Crystal  Symmetry  Functional  Spin moment of uranium [μ_B]
UB4 (uranium boride)  No. 127  revPBE+D3  0.00